- Mg2SbSe (space group R-3m): r2SCAN plasma energy ħω_p 4.66 eV, √⟨v_F²⟩ 8.49 ×10⁵ m/s, figure of merit ρ_0λ 20.8 ×10⁻¹⁶ Ω m², ħω_p,min 0.57 eV, largest principal plasma frequency 5.69 eV, ρ_0λ along the best axis 14.0 ×10⁻¹⁶ Ω m²